According to MACE-MPA-0 (machine-learned potential), Fe3Ni8Ru (space group C2/m) has a Voigt–Reuss–Hill shear modulus of 101.9 GPa, an E_VRH of 263.1 GPa, a ν (Hill average) of 0.290, a longitudinal wave speed c_L in a polycrystal of 6.230 km s⁻¹, a transverse acoustic velocity v_T in polycrystalline form of 3.386 km s⁻¹ and a Debye temperature from elastic wave velocities of 498.4 K.
According to BEEF-vdW, Al2S4Te (space group C2/m) (lattice fixed to that of In2TeS4) has a Voigt–Reuss–Hill shear modulus of 7.28 GPa, an E_VRH of 16.04 GPa and a ν (Hill average) of 0.101.